Computed values

Calculations on the etch step *Ga + *OH + HF(g) + NH3(g) → *Ga-F + H2O(g) + NH3(g) (HF turning OH into H2O, with NH3 as the proton's relay) on GaAs(110) whose top Ga and As atoms carry one OH and one H respectively (1.35 nm² slab cell) with transition-state theory on r2SCAN+rVV10 (remark: not checked against measurements; a lower path may exist; the products lie above the transition state; the surface is metastable, as it has a lower form) yield a log10 of the rate constant of crossing the barrier in s⁻¹ (from the adsorbed state, 25 °C) of 8.9, a log10 of the rate constant of crossing the barrier in s⁻¹ (from the adsorbed state, 250 °C) of 10.2 and a log10 of the rate constant of crossing the barrier in s⁻¹ (from the adsorbed state, 600 °C) of 10.9.
Calculations on the reaction O-SiH2(SiH3)* + NH3 → O-SiH2(NH2)* + SiH4 (co-reactant's ligand exchange; following O-H* + Si3H8 → O-SiH2(SiH3)* + SiH4; the grafted Si is bonded to one O of the surface) on α-cristobalite SiO2(101) with a single-silanol density of 4.9 nm⁻² (A_cell = 1.63 nm²) with transition-state theory on rev-vdW-DF2//r2SCAN+rVV10 (remark: r2SCAN+rVV10 missed its lab check on barriers; a higher saddle may lie on the way) yield a log10 of the rate constant of crossing the barrier in s⁻¹ (from the adsorbed state, 300 °C) of -2.3 and a log10 of the rate constant of crossing the barrier in s⁻¹ (from the adsorbed state, 400 °C) of -0.2.
With transition-state theory on RPBE//r2SCAN+rVV10, we obtain for the etch step (*N)2(*NH)Si(NH2) + HF(g) + H2O(g) → (*N)2(*NH)SiF + H2O(g) + NH3(g) (HF replacing NH2, with H2O as the proton's relay) on β-Si3N4(0001) surface with 6.0 NH2 and 6.0 NH groups per nm² (1.50 nm² slab cell) (remark: r2SCAN+rVV10 missed its lab check on barriers; a lower path may exist) a log10 of the rate constant of crossing the barrier in s⁻¹ (from the adsorbed state, 25 °C) of -9.7, a log10 of the rate constant of crossing the barrier in s⁻¹ (from the adsorbed state, 250 °C) of 0.2 and a log10 of the rate constant of crossing the barrier in s⁻¹ (from the adsorbed state, 600 °C) of 5.6.
Calculations on the reaction CH3* + H* → CH4(g) (recombinative desorption) at two top atoms that face each other across a trough (Ga-CH3 and Sb-H) on otherwise bare GaSb(110) (in-plane supercell area 1.58 nm²) with transition-state theory on RPBE//r2SCAN+rVV10 (remark: r2SCAN+rVV10 missed its lab check on barriers) yield a log10 of the rate constant of crossing the barrier in s⁻¹ (400 °C) of 4.3, a log10 of the rate constant of crossing the barrier in s⁻¹ (550 °C) of 5.8 and a log10 of the rate constant of crossing the barrier in s⁻¹ (700 °C) of 6.8.
With transition-state theory on HSE06-D3(BJ)//r2SCAN+rVV10, we obtain for the reaction CH3* → CH2* + H* (decomposition of an adsorbed fragment; the group's H moves to a surface Si atom that is bonded to its site, and its C atom bonds to a surface Si atom that is bonded to its site) at neighbouring atoms of two dimers in one row (Si-CH3 and Si-H) on otherwise clean Si(001)-2×1 (2.36 nm² cell) (remark: r2SCAN+rVV10 missed its lab check on barriers; a state with two lone dangling bonds may have a lower, spin-polarized form) a log10 of the rate constant of crossing the barrier in s⁻¹ (400 °C) of -1.8, a log10 of the rate constant of crossing the barrier in s⁻¹ (600 °C) of 1.6, a log10 of the rate constant of crossing the barrier in s⁻¹ (800 °C) of 3.7 and a log10 of the rate constant of crossing the barrier in s⁻¹ (1000 °C) of 5.1.
Calculations on the reaction NH3(g) → NH2* + H* (dissociative adsorption; NH2 goes to the In atom and H to the N atom) at two bonded surface atoms (bare In and bare N) on bare GaN(10-10) surface (in-plane supercell area 1.32 nm²) with transition-state theory on r2SCAN+rVV10 (remark: this method missed its lab check on barriers) yield a log10 of the rate constant of crossing the barrier in s⁻¹ (from the adsorbed state, 700 °C) of 9.4, a log10 of the rate constant of crossing the barrier in s⁻¹ (from the adsorbed state, 900 °C) of 10.1 and a log10 of the rate constant of crossing the barrier in s⁻¹ (from the adsorbed state, 1100 °C) of 10.5.
With transition-state theory on rev-vdW-DF2//r2SCAN+rVV10, we obtain for the ligand transfer F* + AlCl(CH3)2 → CH3* + AlFCl(CH3), which hands CH3 to a top Al atom (originally bonded to 2 O and 2 F; already with 2 CH3 in place of as many F) on fluorinated (0001)-oriented alpha-phase Al2O3, fluorine areal density 10.2×10¹⁴ cm⁻² (1.37 nm² slab cell) (remark: r2SCAN+rVV10 missed its lab check on barriers; a lower path may exist; the barrier may be largely the molecule's release from another site; the products lie above the transition state; the starting surface has a lower form) a log10 of the rate constant of crossing the barrier in s⁻¹ (from the adsorbed state, 150 °C) of -21.0, a log10 of the rate constant of crossing the barrier in s⁻¹ (from the adsorbed state, 250 °C) of -14.7 and a log10 of the rate constant of crossing the barrier in s⁻¹ (from the adsorbed state, 350 °C) of -10.5.
Calculations on the etch step (*Ge)SiHF2 + HF(g) + H2O(g) → *GeH + H2O(g) + SiHF3(g) (HF breaking the last Si-Ge back bond, with H2O as the proton's relay) on Ge(111):H (1 H per top Ge) (A_cell = 1.25 nm²) with transition-state theory on r2SCAN+rVV10 (remark: this method missed its lab check on barriers; a lower path may exist; other bonds change too) yield a log10 of the rate constant of crossing the barrier in s⁻¹ (from the adsorbed state, 25 °C) of -2.9, a log10 of the rate constant of crossing the barrier in s⁻¹ (from the adsorbed state, 250 °C) of 3.1 and a log10 of the rate constant of crossing the barrier in s⁻¹ (from the adsorbed state, 600 °C) of 6.3.
Calculations on the reaction SiH3* + H* → SiH2* + H2(g) (elimination from an adsorbed fragment; the group's H leaves with the other site's H) at the two atoms of one dimer (Si-SiH3 and Si-H) on 3C-SiC(001)-2×1, otherwise covered with H (in-plane supercell area 1.52 nm²) with transition-state theory on RPBE//r2SCAN+rVV10 (remark: not checked against measurements) yield a log10 of the rate constant of crossing the barrier in s⁻¹ (1100 °C) of 3.6, a log10 of the rate constant of crossing the barrier in s⁻¹ (1350 °C) of 5.1 and a log10 of the rate constant of crossing the barrier in s⁻¹ (1600 °C) of 6.2.
With transition-state theory on RPBE//r2SCAN+rVV10, we obtain for the reaction O-H* + O-ZrCl3* → (O)2ZrCl2* + HCl (later ligand exchange; following O-H* + ZrCl4 → O-ZrCl3* + HCl; the grafted Zr is bonded to two O and one OH of the surface) on hydroxylated monoclinic HfO2 (-111) with terminal and bridging OH densities of 2.3 and 2.3 nm⁻² respectively (A_cell = 1.31 nm²) (remark: r2SCAN+rVV10 missed its lab check on barriers; a lower path may exist) a log10 of the rate constant of crossing the barrier in s⁻¹ (100 °C) of -4.0, a log10 of the rate constant of crossing the barrier in s⁻¹ (200 °C) of -0.3, a log10 of the rate constant of crossing the barrier in s⁻¹ (300 °C) of 2.1 and a log10 of the rate constant of crossing the barrier in s⁻¹ (400 °C) of 3.8.
Calculations on the ligand transfer F* + AlCl(CH3)2 → CH3* + AlFCl(CH3), which hands CH3 to a top Sr atom (originally bonded to 7 F) on SrF2(111) (1.29 nm² slab cell) with transition-state theory on r2SCAN+rVV10 (remark: this method missed its lab check on barriers; a higher saddle may lie on the way; the products lie above the transition state) yield a log10 of the rate constant of crossing the barrier in s⁻¹ (from the adsorbed state, 150 °C) of -16.5, a log10 of the rate constant of crossing the barrier in s⁻¹ (from the adsorbed state, 250 °C) of -10.9 and a log10 of the rate constant of crossing the barrier in s⁻¹ (from the adsorbed state, 350 °C) of -7.1.
Calculations on the reaction OH* + phenol → OPh* + H2O (surface group's replacement) on hydroxylated h-La2O3(0001) with 10.0 OH/nm² (in-plane supercell area 1.20 nm²) with transition-state theory on HSE06-D3(BJ)//r2SCAN+rVV10 (remark: not checked against measurements; a barrierless path may exist; a higher saddle may lie on the way; the product isn't quite the equation's; the products lie above the transition state; the saddle covers only a later part of the step) yield a log10 of the rate constant of crossing the barrier in s⁻¹ (from an intermediate, 100 °C) of 11.4, a log10 of the rate constant of crossing the barrier in s⁻¹ (from an intermediate, 200 °C) of 11.6, a log10 of the rate constant of crossing the barrier in s⁻¹ (from an intermediate, 300 °C) of 11.7 and a log10 of the rate constant of crossing the barrier in s⁻¹ (from an intermediate, 400 °C) of 11.7.